First-principles data

compound; symmetry; system; method; remark; result
amorphous In₂O₃; -; "O atom (bonded to 4 In; 3.43 Å from the defect) at an O vacancy (charge 0; the missing O was bonded to 3 In; nearest metals In at 1.8 Å, In at 1.8 Å, In at 2.5 Å, In at 3.4 Å and In at 3.7 Å)"; HSE06 on r2SCAN geometries; "such values missed their lab check; a learned potential made the glass"; ¹⁷O C_Q -2.92 MHz
gaseous SnCl2I; -; name: dichloroiodotin; B2GP-PLYP-D3(BJ)//ωB97X-D3(BJ); "not checked against measurements; probably a little low, as the bonds to iodine come out too short"; "EA (vertical) 3.27 eV; vertical detachment energy of the anion 4.33 eV"
p(2×1)-O/Mo(110) (0.5 ML, threefold hollow); -; "N atom (bonded to 3 C; one of 2 alike) of intact adsorbed 1,3-dimethylimidazol-2-ylidene, surface coverage 0.89 nm⁻²"; RPBE ΔSCF on r2SCAN+rVV10 geometries; its lab check passed, but had no case like this; N 1s core-level binding energy (CLBE, Fermi-level reference, aligned to one measured peak) 400.65 eV
Ni(CH3NC(CH3)NCH2)(Me-amd) adsorbed on Ni/Si-terminated NiSi(111); -; Me-amd: N,N'-dimethylacetamidinate; rev-vdW-DF2; this method missed its lab check; E_f (vs. Ni(s), CH₄(g), NH₃(g), H₂(g)) 5.15 eV
CH₃O* → HCHO* + H* on Co/Si-terminated CoSi₂(110); -; -; harmonic transition-state theory on r2SCAN+rVV10//rev-vdW-DF2; "the same calculation in rev-vdW-DF2 missed its lab check on barriers; the barrier may be too low, as DFT didn't follow the whole path"; "200 °C forward rate constant, log10(k/s⁻¹) -0.3; 300 °C forward rate constant, log10(k/s⁻¹) 1.8; 400 °C forward rate constant, log10(k/s⁻¹) 3.3; log10(k_rev/s⁻¹) at 300 °C, per site at unit coverages 3.5"
monoclinic HfO₂; P2₁/c, no. 14; V_O-mediated N_O diffusion, path: the lowest for long-range travel along one line, charge -1; r2SCAN; "a rival form or path lies close; not checked against measurements"; "migration volume (positive if pressure raises the barrier) -1.6 Å³; slope of migration energy vs. tensile biaxial strain in the (001) plane 2 meV/%; slope of the hopping barrier versus tensile strain for uniaxial loading along [100] 6 meV/%"
Si; -; interstitial C atom, charge +1, spin 1/2, about C2v symmetry, nucleus: Si with 4 Si at 2.29 to 2.36 Å, 3.39 Å from the atom with the most spin, mean of 2 alike; DD-PBE0 on HSE06 geometries; the isotropic part lacks core polarization; "isotropic hyperfine constant a(²⁹Si) -33.2 MHz; axial spin-dipolar term b of the ²⁹Si A-tensor (A∥ = a_iso + 2b) -5.20 MHz"
the reaction CHC(CF)O* → CHC(C)O* + F* on Cu(111); -; -; RPBE//rev-vdW-DF2; not checked against measurements; ΔEr (each adsorbed species calculated separately) 0.19 eV
clean Ru(0001); -; "(1,3-cyclohexadiene)(p-cymene)ruthenium adsorbed on a full inhibitor layer of aniline (bound by aniline → C6H6N* + ½ H2; 1.9 per nm²), cell footprint 1.57 nm²"; r2SCAN+rVV10; -; "shortest distance from the molecule's H to the surface's Ru 2.60 Å; precursor Ru height relative to the top of the undisturbed layer (highest heavy atom) 2.9 Å; net Bader charge on the adsorbed molecule -0.04 e"
β-Si₃N₄; -; S substituting for N, N 2c site on the threefold axis, +1 charge state, free-carrier scattering neglected, defect concentration 1 × 10²⁰ cm⁻³; HSE06 (partly with r2SCAN force constants) + T-matrix and Boltzmann transport; "the same calculation in r2SCAN missed its lab check on dopants that give free carriers; the defect's scattering is probably a little low; this method makes the pure crystal's conductivity far too high"; "average phonon-defect relaxation rate 1/τ at 2 THz, force-constant change only 0.14 ns⁻¹; average phonon-defect relaxation rate 1/τ at 3 THz, force-constant change only 1.6 ns⁻¹; average phonon-defect relaxation rate 1/τ at 4 THz, force-constant change only 2.9 ns⁻¹; average phonon-defect relaxation rate 1/τ at 6 THz, force-constant change only 110 ns⁻¹; average phonon-defect relaxation rate 1/τ at 8 THz, force-constant change only 96 ns⁻¹; average phonon-defect relaxation rate 1/τ at 12 THz, force-constant change only 72 ns⁻¹"
H₃PO₄-assisted hydrolysis of the Si–O bond in the SiO₂ cluster model Si(OSiH₃)₃-OSiH₃ in aqueous solution; -; microsolvated by 3 additional H2O, c(etchant) = 1 mol/L, direct path without an adduct; ωB97M-V/SMD//B3LYP-D4; this method missed its lab check; "ΔG of the reactant complex vs. separated reactants (25 °C) 32.8 kJ/mol; transition-state free energy relative to infinitely separated reactants at 25 °C (new Si–O bond forms as old Si–O bond breaks, with 4 H transfers) 99.3 kJ/mol; ΔG(separated reactants → product complex) at 25 °C 34.4 kJ/mol"
*CH₃CH(CH₃)C(CH₃)CH₃ → *CH₃C(CH₃)C(CH₃)CH₃ + *H on RuAl(100) (Al-terminated); -; -; optB88-vdW//rev-vdW-DF2; not checked against measurements; ΔEr (each adsorbed species calculated separately) 0.38 eV